α-PtBi2, r2SCAN-relaxed structure, a < b < c by r2SCAN + spin-orbit coupling (remark: without dispersion, so weakly bound layers or chains may lie too far apart) → ballistic conductance per area (across the (001) plane) 0.0886 ×10¹⁵ S/m², ballistic conductance per area (across the (100) plane) 0.0933 ×10¹⁵ S/m², ballistic conductance per area (across the (010) plane) 0.121 ×10¹⁵ S/m², ballistic conductance per area (across the (110) plane) 0.106 ×10¹⁵ S/m², ballistic conductance per area (across the (101) plane) 0.0932 ×10¹⁵ S/m², ballistic conductance per area (across the (011) plane) 0.118 ×10¹⁵ S/m²
bare Cu(111), bis(ethylcyclopentadienyl)ruthenium adsorbed on a full inhibitor layer of butylamine (bound by BuNH2 → C4H10N* + ½ H2; 6.1 per nm²), less one molecule per cell,, 1.48 nm² cell by transition-state theory on r2SCAN+rVV10 (remark: not checked against measurements; with estimated vibrations) → Arrhenius activation energy of molecular desorption (250 °C) 0.62 eV, log10 of the prefactor of molecular desorption in s⁻¹ (250 °C) 18.2, log10 of the rate constant of molecular desorption in s⁻¹ (150 °C) 10.8, log10 of the rate constant of molecular desorption in s⁻¹ (250 °C) 12.3
Ge–O hydrolysis (cluster: Ge(OH)2F-OGe(OH)3, model for: GeO2, reagent and solvent: water), associative pathway in pure water, 3 extra explicit H2O by ωB97M-V/C-PCM//B3LYP-D4 (remark: this method missed its lab check) → Gibbs energy of the fourth transition state relative to the separated reactants (Ge-O breaks, 25 °C) 18.3 kJ/mol, Gibbs energy of the product complex relative to the separated reactants (25 °C) 14.2 kJ/mol
In-Ga-O in the amorphous phase (In:Ga at. ratio 3:1), In atom (bonded to 6 O at 2.06 to 2.30 Å), pristine, quenched model 2 by LAK on r2SCAN geometries (remark: such values missed their lab check, which had only other elements; a learned potential made the glass) → quadrupole coupling C_Q of ¹¹⁵In 202 MHz